## MoCl₄(ads) → MoCl₃(ads) + Cl(ads) on Mo₃Si(110) (Si termination, H precoverage 14.8 nm⁻²), 1.35 nm² cell
harmonic transition-state theory on RPBE//rev-vdW-DF2 results
remark: the saddle has no imaginary mode on a rigid slab; the layer rearranges into a higher form than its reference, and a lower one may exist; may be too fast, as any rise to the separated fragments isn't counted
log10 γ (reaction probability per gas-phase collision with the surface, no blocking by the layer, 300 °C): -1.8

## Zn₂SnO₄ (P₄₁₂₂) doped with Ti on 3.12% of the Zn sites (7.7×10²⁰ cm⁻³), periodic array of neutral dopants, site beside 6 O, at the undoped r2SCAN lattice, no spin-orbit coupling
LAK on r2SCAN geometries results
remark: not checked against measurements
mean energy of the lowest majority-spin Ti d level in the conduction band above the valence band edge: 2.75 eV
onset of the lowest majority-spin Ti d-derived states in the conduction band above the VBM: 2.72 eV
top of the lowest majority-spin Ti d level in the conduction band above the valence band edge: 2.76 eV
occupancy of the lowest majority-spin Ti d resonance in the conduction band: 100 %
Ti weight of the lowest majority-spin Ti d level in the conduction band: 84 %

## polar Pca2₁ phase of Hf₀.₅Zr₀.₅O₂ with 12.5 cat.% Sc and compensating vacancies on 3.12% of O sites, clamped to the polar phase's (001) plane at 0% biaxial strain, in its own lowest orientation, one quasi-random Hf14Zr14Sc4O62 cell
r2SCAN+rVV10 results
volume per cation: 33.44 Å3
σ∥ (mean in-plane stress, tensile positive): 0.0 GPa

## gallium diffusion along the CSL heterointerface of Cu(111) and N-terminated TaN(0001) in the WC structure, matched at 4:3 surface cells, rotated by 30°, TaN strained by -0.6% and -0.6%
PBEsol results
remark: the same calculation in r2SCAN missed its lab check; an idealized interface
ΔE_seg (reference: most stable solute site in bulk Cu, negative = segregation favored): -0.05 eV

## acid hydrolysis of the Hf–N bond by aqueous H₃O⁺ in the Hf(OH)₃-NH₂ cluster model of an oxidized hafnium nitride surface, 3 further explicit waters, etchant at 1 mol/L, hydrolysis
ωB97M-V/SMD//B3LYP-D4 results
remark: this method missed its lab check; the change with temperature is unreliable; the metal has fewer neighbors than in many solids, so may react far more easily than its film; the metal may hold too few waters; ωB97M-V's barriers on metals are below measured ones
Gibbs free energy barrier at 80 °C (largest rise from the reactants or any preceding minimum): 43.3 kJ mol⁻¹
decadic logarithm of the Eyring–Polanyi rate per bond in s⁻¹ at 80 °C with etchant at 1 mol dm⁻³: 6.5
Gibbs free energy barrier at 160 °C (largest rise from the reactants or any preceding minimum): 44.0 kJ mol⁻¹
decadic logarithm of the Eyring–Polanyi rate per bond in s⁻¹ at 160 °C with etchant at 1 mol dm⁻³: 7.7

## the reaction CN* → C* + N* on Rh(100)
r2SCAN+rVV10//rev-vdW-DF2 results
remark: not checked against measurements
surface reaction energy ΔE, each adsorbate in its own cell: -0.61 eV

## hydroxyl-covered wurtzite-type ZnO(0001) bearing 5.6 bridge-bonded OH groups per square nanometer, surface O atom (bonded to Zn, and to Sn of the adsorbate; 0.5 Å above the adsorbate-free surface's top heavy atom) beside the adsorbed product of the step O-H* + SnBr4 → O-SnBr3* + HBr, coverage 0.92 per nm²
HSE06 ΔSCF on r2SCAN+rVV10 geometries results
remark: its lab check passed, but had no case like this; the slab has an unscreened polarization field; the slab's own field lowers the top's lines by roughly 0.2 eV against the substrate's; the product may have lower forms
binding energy Eb of the oxygen 1s level with respect to the vacuum level of the surface without adsorbates (calibrated to one measured line): 532.54 eV
O 1s BE shift from the substrate signal: -0.57 eV

## Ho-doped antipolar orthorhombic Pbca ZrO₂ with 18.8% Ho on the cation sites and 4.69% charge-compensating O vacancies on the O sites, stress-free, one quasi-random Zr26Ho6O61 cell
r2SCAN+rVV10 results
remark: the antipolar phase is strongly distorted; a more distorted form of the stress-free antipolar phase is lower
Bader charge of Ho (average): 2.21 e
Bader charge of Zr (average): 2.68 e
Bader charge of O (average): -1.36 e

## O adatom on Nb(100)
r2SCAN+rVV10 results
remark: not checked against measurements
E_ads (vs. isolated atom, negative = bound): -8.100 eV

## V (Im-3m), B trapped at a vacancy, B next to 14 V, including the vacancy's formation, B taken from B2H6 with release of H2
r²SCAN results
remark: not checked against measurements; run without spin, though r2SCAN would give the crystal moments
heat of solution without zero-point correction: 0.45 eV
zero-point-corrected energy of solution ΔE_sol: 0.06 eV

## ordered Hf₀.₅Zr₀.₅O₂ (Pc, #7), Ga_Hf-Hᵢ, polar orthorhombic phase, Hf and Zr in alternate (001) planes, charge +1, spin 1/2, about C1 symmetry, nucleus: Hf with 7 O at 2.02 to 2.23 Å, 2.02 Å from the atom with the most spin
HSE06 results
remark: a lower, rearranged state exists
Voronoi spin population of the atom: -0.018 electrons
integrated s spin density inside the atomic PAW sphere: -0.001 electrons
net p-electron spin within the atom's projector augmented-wave sphere: -0.001 electrons
integrated d spin density inside the atomic PAW sphere: -0.018 electrons

## baddeleyite (ZrO₂), Al_Zr-Ga_Zr, in its lowest form at each charge
HSE06 results
remark: its two charges lie on unlike sites or axes; not checked against measurements
thermodynamic transition level ε(0/-2) relative to the valence band maximum at a hydrostatic volumetric strain of -1.5%: 1.676 eV
thermodynamic transition level ε(0/-2) relative to the valence band maximum at a hydrostatic volumetric strain of +1.5%: 1.685 eV
CTL (0/-2) referenced to the valence band edge, -2% in-plane biaxial strain on (001): 1.763 eV
CTL (0/-2) referenced to the valence band edge, +2% in-plane biaxial strain on (001): 1.653 eV
(0/-2) charge transition level above the VBM at -1% strain under uniaxial stress along [100]: 1.721 eV
(0/-2) charge transition level above the VBM at +1% strain under uniaxial stress along [100]: 1.631 eV

## chlorinated α-Al2O3(0001), with 5.1 terminal Cl and 5.1 bridging OH per nm², recoil ejection of AlCl from the surface, kick along the outward normal to the group fragment of 1 Al and 1 Cl as a whole, which has 3 Al-O bonds to the surface and whose Al lies 2.09 Å below the highest atom, 1.37 nm² cell at 0 K
r2SCAN molecular dynamics results
remark: not checked against measurements
outward kinetic energy left to the fragment of 1 Al and 1 Cl once it has escaped (estimated after a recoil of 20.64 eV): 4.29 eV
outward kinetic energy left to the fragment of 1 Al and 1 Cl once it has escaped (estimated after a recoil of 21.66 eV): 6.00 eV

## 3C-GaP, point defect Pd_Ga, net spin 2 μB at charge +1 and 3 μB at charge 0
r²SCAN results
remark: the spin is unsure; such values missed their lab check
PL FWHM (0 K, electron capture, initial charge +1): 0.11 eV

## the reaction SiH2I2* → SiH2I* + I* on Ru/Si-terminated CsCl-type RuSi(110) precovered with 12.3 F per nm², 0.97 nm² cell
optB88-vdW//rev-vdW-DF2 results
remark: the same calculation in rev-vdW-DF2 missed its lab check on clean surfaces' barriers; the surface itself rearranges; the layer rearranges into a lower form than its reference; an adsorbed state may be short-lived; it may split as it lands; the layer has a lower arrangement that the search missed; counts from the reactant's rearranged layer; the top may be too high, as its layer is in a higher form than the reactant's; may include a further rebuilding of the surface; only an estimate, as no saddle converged; further bonds break past the saddle
Ea from the adsorbed reactant: 1.59 eV

## Fe adatom on Mo(211)
PBEsol results
remark: the same calculation in r2SCAN+rVV10 missed its lab check on barriers
Ea for hopping along the fast-diffusion direction: 0.486 eV
adatom–surface atom exchange barrier, Eex: 1.365 eV

## amorphous phase of In-Ga-Zn-O with 1:3:2 cation stoichiometry, hydroxyl's H at interstitial H (charge -1; with two electrons trapped on metals)
LAK on r2SCAN geometries results
remark: such values missed their lab check, which had only other elements; a learned potential made the glass; some sites may ionize in a larger cell; some sites include a lasting rearrangement of the glass; most sites are probably less stable than at charge +1
average absolute value of C_Q(²H) across 33 sites: 0.249 MHz
lowest absolute value of C_Q(²H) across 33 sites: 0.099 MHz
²H C_Q magnitude (max. of 33 sites): 0.302 MHz
1σ spread in the magnitude of C_Q(²H) across 33 sites: 0.049 MHz
magnitude of the ²H NQCC C_Q, 8-site average for O–H groups bound through O to 1 Ga and 1 Zn: 0.269 MHz
size of the quadrupole coupling C_Q of ²H (mean over the 7 sites where its O is bonded to 1 In, 1 Ga and 1 Zn): 0.239 MHz

## Re (P6₃/mmc, #194), zirconium diffusion by exchange with a vacancy, on Re's site, paired with a vacancy of Re
r²SCAN results
q_Bader(Zr) at the transition state: 1.49 e
magnetic moment of Zr at the transition state: 0 μ_B
transition-state relaxation volume: 3.2 Å3
minimum Zr-Re distance at the transition state: 2.72 Å

## wurtzite-type GaN substituted with calcium on 18.8% of the cation sites and compensating nitrogen vacancies on 6.25% of the nitrogen sites, stress-free, one quasi-random Ga39Ca9N45 cell, single domain
HSE06 results
remark: not checked against measurements
elastic stiffness coefficient c11 (Voigt notation): 236 GPa
elastic stiffness coefficient c12 (Voigt notation): 101 GPa
elastic stiffness coefficient c13 (Voigt notation): 82 GPa
elastic stiffness coefficient c33 (Voigt notation): 240 GPa
elastic stiffness coefficient c44 (Voigt notation): 66 GPa

## ScAl₃ (Pm3̄m, #221), randomly distributed substitutional Ga on Al sites, 25.0 per 100 lattice sites, or 33% of the Al sites
LDA on PBEsol geometries results
density of states at the Fermi level: 0.36 states/(eV atom)

## diffusion of the pair of substitutional Ag and a vacancy on Si sites along the (211) twin boundary in C11b WSi2
PBEsol results
remark: not checked against measurements
diffusion barrier along [12̄0]: 2.08 eV
diffusion barrier along [215̄]: 2.08 eV
lowest-direction migration energy relative to bulk: 1.34 eV

## zinc-blende CdTe (F-43m), P on Te's site, in the growth that favours it most, with chemical potentials relative to the elements of -0.24 eV for P and -0.99 eV for Te
r2SCAN+rVV10 with HSE06 band edges + a hydrogenic model with r2SCAN's band mass results
remark: not checked against measurements
defect formation energy at the valence band maximum (q = 0): 1.26 eV

## hydrogen interstitial (H_i) in a-In-Sn-Zn-O with In:Sn:Zn = 1:1:1, mean over sites
HSE06 (relaxed in HSE06) results
remark: a learned potential made the glass; not checked against measurements
Ea,min (single proton hop to another O, q = +1): 0.70 eV

## Pb substituting for Cu at the Σ9 (221)[1-10] symmetric tilt grain boundary in fcc Cu, one Pb atom per 0.39 nm² of boundary, pulled along its normal at 0 K with the lateral lattice held, 80-site bicrystal 5.1 Å across at its narrowest with boundaries 12 Å apart
PBEsol results
remark: not checked against measurements; the boundary with Pb gave way in part first, so it may depend much on the loading steps
relative change in theoretical tensile strength from the clean GB: -11.0 %